Calculations on the aqueous cleavage of the Si-O bond of Si(OH)2-O in the ring Si(OH)2O(SiH2O)3 (a cluster model of SiO2) by H3PO4 (3 further explicit waters, etchant at 1 mol/L, associative path) with r²SCAN-D4/SMD//B3LYP-D4 (remark: this method missed its lab check) yield a Gibbs energy barrier at 25 °C (largest rise from the reactants or any minimum reached first) of 67.6 kJ/mol and a log10 of the Eyring rate per bond in s⁻¹ (25 °C, 1 mol/L of etchant) of 0.9.

Calculations on gaseous MoF3⁻ (quintet, anion of: molybdenum trifluoride) with ωB97X-D3(BJ) (remark: a ground state's spin is unsure) yield a harmonic wavenumber (mode 1 of 6 in ascending order) of 87 cm-1, a harmonic wavenumber (mode 2 of 6 in ascending order) of 130 cm-1, a harmonic wavenumber (mode 3 of 6 in ascending order) of 212 cm-1, a harmonic wavenumber (mode 4 of 6 in ascending order) of 482 cm-1, a harmonic wavenumber (mode 5 of 6 in ascending order) of 486 cm-1 and a harmonic wavenumber (mode 6 of 6 in ascending order) of 552 cm-1.